Simulation summary

Task: estimate the rev-vdW-DF2 result for the band of the antisymmetric N-H stretch of hydrogen-bonded NH2 bonded to Si (one mode per cell) at the reacting site after the step N-H* + MoCl5 → N-MoCl4* + HCl on β-phase Si$_{3}$N$_{4}$ (0001) surface with areal densities of 6.0 NH$_{2}$/nm² and 6.0 NH/nm² (cell area 1.5 nm²) (remark: the product may have lower forms).
Answer: mean bond distance of the stretching bonds 1.023 Å

Task: estimate the PBEsol result for the band of the symmetric Si-H stretch of SiH2 bonded to C and Si (one mode per cell) at the reacting site after the step Si2H6(g) → Si2H5* + H* (at the two atoms of one dimer (bare Si and bare C)) on pristine Si(001)(2×1) (cell area 2.4 nm²) (remark: the product may have lower forms).
Answer: mean bond distance of the stretching bonds 1.505 Å

Task: estimate the PBEsol result for the band of the symmetric W-F stretch of F bonded to W (mixed with the bend of OH bonded to two Hf; one mode per cell) at the reacting site after the step O-H* + WF6 → O-WF5* + HF on hydroxylated m-HfO$_{2}$(-111) (2.3 terminal OH and 2.3 μ-OH per nm²) (cell area 1.3 nm²) (remark: the product may have lower forms).
Answer: mean bond distance of the stretching bonds 1.852 Å

Task: estimate the PBEsol result for the band of the Hf-O stretch of OH bonded to Hf (the 3rd highest in wavenumber of 3 such; 2 modes per cell) at the reacting site before the step Hf-O-H* + HfCl4 → Hf-O-HfCl3* + HCl (earlier: HfCl4 binds at O-H and loses Cl as HCl, then H2O replaces the grafted group's Cl with OH, releasing HCl (three times)) on α-cristobalite SiO2(101) with 4.9 single silanols per nm² (1.6 nm² cell).
Answer: mean bond distance of the stretching bonds 2.024 Å

Task: estimate the r2SCAN+rVV10 result for the band of the symmetric C-H stretch of CH3 bonded to C (3 modes per cell) at the reacting site after the step Ge-H* + Hf(NEtMe)4 → Ge-Hf(NEtMe)3* + HNEtMe on 2×1-reconstructed (100) face of germanium with one hydrogen atom chemisorbed on every dimer atom (cell area 1.3 nm²) (remark: the product may have lower forms).
Answer: mean bond distance of the stretching bonds 1.093 Å and Cartesian interatomic force constant along the bond 29.7 eV/Å²